First-principles data

compound; symmetry; system; theory; remark; result
cubic Cu; Fm3̄m; yttrium diffusing by the vacancy mechanism, replacing copper, with a copper-site vacancy as its partner; r2SCAN meta-GGA; -; "Bader charge of Y in the lowest-energy configuration 1.62 e; local magnetic moment on Y in the most stable configuration 0 Bohr magnetons; ΔV_rel (ground state) 11.3 Å^3; minimum Y-Cu distance in the ground state 2.57 angstrom"
Y interstitial in a-Hf₄₁Si₁₁N₄₈; -; largest interstitial voids as initial sites, relaxed, arithmetic mean over sites; r2SCAN meta-GGA; a learned potential made the glass; "Y Bader charge in the transition state for the lowest-barrier migration hop 1.79 e; Bader volume of Y at the saddle point of the lowest-barrier hop 14.1 Å^3; magnetic moment of Y at the easiest hop's saddle 0 Bohr magnetons; nearest-neighbour distance of Y at the saddle point of the lowest-barrier hop 2.25 angstrom"
wurtzite AlN; P63mc; Y on Al's site next to a vacancy of N, charge +3, atom: Y with 4 N at 2.14 to 2.83 Å, part of the defect; r2SCAN meta-GGA; -; Y Bader charge q (ground state) 1.92 e
cubic Y₂O₃; -; complex of a germanium-for-yttrium substitution and the oxygen self-interstitial, charge +1, on the Y site with 6 O at 2.25 to 2.33 Å, atom: Y with 7 O at 2.18 to 2.69 Å, 2.7 Å from the defect; r2SCAN meta-GGA; -; "Y Bader charge q (ground state) 2.22 e; Δq_Bader(Y) relative to the pristine bulk 0.02 e"
interstitially incorporated Y in H-containing amorphous SiBCN (8% H); -; defect charge +3, energetically preferred site of each cell, arithmetic mean over cells; r2SCAN meta-GGA; "the glass is a bond-switching model; the guest binds to a flaw of the glass in some cells"; "Bader effective charge of Y, positive for electron loss 2.15 e; total magnetisation 0.0 Bohr magnetons"
Y interstitial in a-Ru₈₀P₂₀; -; largest interstitial voids as initial sites, relaxed, arithmetic mean over sites; r2SCAN meta-GGA; a learned potential made the glass; "QTAIM charge of Y at the equilibrium position 1.64 e; V_Bader(Y) at the energy minimum 12.9 Å^3; magnetic moment of Y at its equilibrium site 0 Bohr magnetons; separation of the yttrium atom from its closest neighbor in the relaxed state 2.73 angstrom"
Y interstitial in a-Ta₂O₅; -; defect charge +3, energetically preferred site of each cell, arithmetic mean over cells; r2SCAN meta-GGA; a learned potential made the glass; "Bader effective charge of Y, positive for electron loss 2.31 e; total magnetisation 0.0 Bohr magnetons"
cubic TaC (tantalum carbide); Fm3̄m; yttrium diffusing by the vacancy mechanism, replacing tantalum, with a tantalum-site vacancy as its partner; r2SCAN meta-GGA; -; "Bader charge of Y in the lowest-energy configuration 1.73 e; local magnetic moment on Y in the most stable configuration 0 Bohr magnetons; ΔV_rel (ground state) 4.6 Å^3; minimum Y-C distance in the ground state 2.33 angstrom"
single Y interstitial in H-free a-SiOC containing 9% C; -; charge state q = +1, arithmetic mean over cells; r2SCAN meta-GGA; "the glass is a bond-switching model; charge or spin leaves the guest in some cells; an electronic state is unsure"; "Bader atomic charge of Y at the TS of the hop 2.03 e; total magnetic moment at the transition state of migration 0.0 Bohr magnetons; closest-atom distance from Y in the transition-state configuration for migration 2.08 angstrom; distortion energy of the amorphous matrix at the saddle point for migration 6.74 eV"